First-principles data

Calculations on tetragonal YNiSi (P4/nmm) with r2SCAN yield an E_f of -0.82 eV atom⁻¹.
Calculations on CdCu4S4Se (R3m) with r2SCAN yield an E_f of -0.31 eV atom⁻¹.
With PBEsol, we obtain for tetragonal Mg₂CdZnS₄ (P4̄2m) an E_f of -1.05 eV atom⁻¹.
Calculations on trigonal GaAl₃N₂P₂ (P3m1) with MS1 yield an E_f of -0.57 eV atom⁻¹.
With AM05, we obtain for MnIn (P6/mmm) an E_f of 0.26 eV atom⁻¹.
Calculations on tetragonal In₈Bi₃P₅ (I4̄m2) with PET-OMat-S (machine-learned potential) yield an E_f of -0.06 eV atom⁻¹.
Calculations on tetragonal La₅YAu₄Ga₂ (I4mm) with r2SCAN yield an E_f of -0.78 eV atom⁻¹.
With HSE06, we obtain for MoAgNi2 (Pmm2) (remark: doubtful: it includes the strain energy of another functional's geometry) an E_f of 0.43 eV atom⁻¹.
Calculations on trigonal LiAlS₂ (P3̄m1) with PET-OMAD-S (machine-learned potential) yield an E_f of -1.29 eV atom⁻¹.
With r2SCAN, we obtain for rhombohedral MgCdZnTeO₆ (R3) an E_f of -1.69 eV atom⁻¹.
With SevenNet-0 (machine-learned potential), we obtain for Ti3Ta2NbW3Al3 (Imm2) an E_f of -0.25 eV atom⁻¹.
With HSE06, we obtain for Ga2AlPSb2 (I-4m2) (remark: doubtful: it includes the strain energy of another functional's geometry) an E_f of -0.28 eV atom⁻¹.
Calculations on trigonal In₇Pb₂ (P3̄1m) with HSE06 yield an E_f of 0.00 eV atom⁻¹.
With HSE06, we obtain for PdNi2InSb (P3m1) an E_f of -0.35 eV atom⁻¹.
With r2SCAN+SOC, we obtain for tetragonal Ag₂AuSbTe₄ (I4̄2m) an E_f of -0.03 eV atom⁻¹.
With HSE06, we obtain for monoclinic ordered AlAs₀.₂Sb₀.₈ (Cm) an E_f of -0.34 eV atom⁻¹.
Calculations on rhombohedral Cd₂InBiO₆ (R3) with PBEsol yield an E_f of -1.17 eV atom⁻¹.
As measured, NiAl (Pm-3m) has a formation enthalpy of -118 kJ/mol. Calculations on trigonal NiAl (P3m1) with LDA (remark: doubtful: it includes the strain energy of another functional's geometry) yield an E_f of -0.28 eV atom⁻¹.
Calculations on tetragonal Ti₄Pd (I4/mmm) with BLYP (remark: doubtful: it includes the strain energy of another functional's geometry) yield an E_f of -0.23 eV atom⁻¹.
Calculations on Hf2SnO6 (P-31m) with RPA@r2SCAN yield an E_f of -3.00 eV atom⁻¹.
With PBEsol, we obtain for Cd3TeS2 (C2) an E_f of -0.44 eV atom⁻¹.
With rVV10, we obtain for monoclinic ordered WTe₁.₅Se₀.₅ (Cm) an E_f of -0.08 eV atom⁻¹.
Calculations on hexagonal Ta₂Ti₂MoP₅ (P6̄m2) with PBEsol yield an E_f of -0.99 eV atom⁻¹.
With r2SCAN, we obtain for tetragonal HfV₃P₂ (I4mm) an E_f of -0.93 eV atom⁻¹.